According to HSE06 + SOC, electrons in SrAg2SnSe2S2 (C2) has a Seebeck coefficient S at T = 300 K and doping concentration 1e+18 cm⁻³ of -330 μV/K, a Seebeck coefficient S at T = 300 K and doping concentration 1e+19 cm⁻³ of -150 μV/K and a Seebeck coefficient S at T = 300 K and doping concentration 1e+20 cm⁻³ of -41 μV/K.

According to HSE06 + SOC, electrons in Mg3AsN (P4/mbm) has a Seebeck coefficient S at T = 300 K and doping concentration 1e+18 cm⁻³ of -462 μV/K, a Seebeck coefficient S at T = 300 K and doping concentration 1e+19 cm⁻³ of -272 μV/K, a Seebeck coefficient S at T = 300 K and doping concentration 1e+20 cm⁻³ of -118 μV/K and a Seebeck coefficient S at T = 300 K and doping concentration 1e+21 cm⁻³ of -34 μV/K.

At the r²SCAN + SOC level, conduction-band electrons in elpasolite ErNaCs₂Cl₆ shows a Seebeck coefficient S at T = 300 K and doping concentration 1e+18 cm⁻³ of -612 μV/K, a Seebeck coefficient S at T = 300 K and doping concentration 1e+19 cm⁻³ of -414 μV/K, a Seebeck coefficient S at T = 300 K and doping concentration 1e+20 cm⁻³ of -226 μV/K and a Seebeck coefficient S at T = 300 K and doping concentration 1e+21 cm⁻³ of -88 μV/K.

According to r²SCAN + SOC, holes in the valence band of SnHgAg₂TeS₃ (Cm, no. 8) (remark: The undoped crystal's own electrons and holes change the coefficient by 10 μV/K or more up to 10¹⁹ per cm³ at 300 K, up to 10²⁰ at 600 K and up to 10²⁰ at 900 K, and the second set's often at heavier doping and lower temperature too. Those values, of which some even have their sign reversed, hang on the gap, and on giving electrons and holes the same relaxation time. r2SCAN usually makes a gap too narrow. HSE06 gives these bands a gap of 0.66 eV) has a Seebeck coefficient S at T = 300 K and doping concentration 1e+18 cm⁻³ of 99 μV/K, a Seebeck coefficient S at T = 300 K and doping concentration 1e+19 cm⁻³ of 376 μV/K, a Seebeck coefficient S at T = 300 K and doping concentration 1e+20 cm⁻³ of 202 μV/K and a Seebeck coefficient S at T = 300 K and doping concentration 1e+21 cm⁻³ of 55 μV/K.

According to r²SCAN + SOC, conduction-band electrons in cubic BAs (F4̄3m, no. 216) has a Seebeck coefficient S at T = 300 K and doping concentration 1e+18 cm⁻³ of -516 μV/K, a Seebeck coefficient S at T = 300 K and doping concentration 1e+19 cm⁻³ of -320 μV/K, a Seebeck coefficient S at T = 300 K and doping concentration 1e+20 cm⁻³ of -140 μV/K and a Seebeck coefficient S at T = 300 K and doping concentration 1e+21 cm⁻³ of -38 μV/K.

According to r²SCAN + SOC, electrons in NaAlF4 (Cmcm) has a Seebeck coefficient S at T = 300 K and doping concentration 1e+18 cm⁻³ of -424 μV/K, a Seebeck coefficient S at T = 300 K and doping concentration 1e+19 cm⁻³ of -231 μV/K and a Seebeck coefficient S at T = 300 K and doping concentration 1e+20 cm⁻³ of -78 μV/K.

According to r²SCAN + SOC, holes in the valence band of celestine (SrSO₄) has a Seebeck coefficient S at T = 300 K and doping concentration 1e+18 cm⁻³ of 722 μV/K, a Seebeck coefficient S at T = 300 K and doping concentration 1e+19 cm⁻³ of 524 μV/K, a Seebeck coefficient S at T = 300 K and doping concentration 1e+20 cm⁻³ of 327 μV/K and a Seebeck coefficient S at T = 300 K and doping concentration 1e+21 cm⁻³ of 141 μV/K.

According to HSE06 + SOC, conduction-band electrons in silver zinc fluoride (AgZnF₃) (Pm3̄m, no. 221) has a Seebeck coefficient S at T = 300 K and doping concentration 1e+18 cm⁻³ of -392 μV/K, a Seebeck coefficient S at T = 300 K and doping concentration 1e+19 cm⁻³ of -203 μV/K and a Seebeck coefficient S at T = 300 K and doping concentration 1e+20 cm⁻³ of -63 μV/K.

According to HSE06 + SOC, holes in the valence band of GaCdAsS (R3m, no. 160) has a Seebeck coefficient S at T = 300 K and doping concentration 1e+18 cm⁻³ of 360 μV/K, a Seebeck coefficient S at T = 300 K and doping concentration 1e+19 cm⁻³ of 184 μV/K, a Seebeck coefficient S at T = 300 K and doping concentration 1e+20 cm⁻³ of 91 μV/K and a Seebeck coefficient S at T = 300 K and doping concentration 1e+21 cm⁻³ of 32 μV/K.

According to HSE06 + SOC, holes in BaLaAuSeS2 (Cmcm) has a Seebeck coefficient S at T = 300 K and doping concentration 1e+18 cm⁻³ of 499 μV/K, a Seebeck coefficient S at T = 300 K and doping concentration 1e+19 cm⁻³ of 307 μV/K, a Seebeck coefficient S at T = 300 K and doping concentration 1e+20 cm⁻³ of 154 μV/K and a Seebeck coefficient S at T = 300 K and doping concentration 1e+21 cm⁻³ of 58 μV/K.

According to r²SCAN + SOC, holes in the valence band of iron arsenide (FeAs₂) (Pnnm, no. 58) (remark: The undoped crystal's own electrons and holes change the coefficient by 10 μV/K or more up to 10¹⁹ per cm³ at 600 K and up to 10²⁰ at 900 K, and the second set's often at heavier doping and lower temperature too. Those values, of which some even have their sign reversed, hang on the gap, and on giving electrons and holes the same relaxation time. r2SCAN usually makes a gap too narrow. HSE06 gives these bands a gap of 1.29 eV) has a Seebeck coefficient S at T = 300 K and doping concentration 1e+18 cm⁻³ of 737 μV/K, a Seebeck coefficient S at T = 300 K and doping concentration 1e+19 cm⁻³ of 540 μV/K, a Seebeck coefficient S at T = 300 K and doping concentration 1e+20 cm⁻³ of 344 μV/K and a Seebeck coefficient S at T = 300 K and doping concentration 1e+21 cm⁻³ of 163 μV/K.

According to HSE06 + SOC, conduction-band electrons in barium cadmium antimonide (Ba₃Cd₂Sb₄) (C2/m, no. 12) has a Seebeck coefficient S at T = 300 K and doping concentration 1e+18 cm⁻³ of -23 μV/K, a Seebeck coefficient S at T = 300 K and doping concentration 1e+19 cm⁻³ of -28 μV/K, a Seebeck coefficient S at T = 300 K and doping concentration 1e+20 cm⁻³ of -49 μV/K and a Seebeck coefficient S at T = 300 K and doping concentration 1e+21 cm⁻³ of -8 μV/K.